Task: estimate the DFT (LDA) result for the (100) surface of In2AlNSb2 (space group I-4m2) (8.2 Å film).
Answer: E_vac − EF 4.42 eV

Q: What does revPBE give for the (110) YAuPb surface (space group F-43m) (9.5 Å thick film)?
A: The E_vac − EF is 3.55 eV.

As measured, Zr (P63/mmc) has a work function of 4.1 eV (thermionic emission).
Q: What does DFT-r2SCAN give for the (11-20) α-Zr surface (9.6 Å thick film)?
A: The E_vac − EF is 3.08 eV.

Q: What does rVV10 give for a 2D form of WMo3Se2Te6 (remark: doubtful)?
A: The E_vac − EF is 5.03 eV.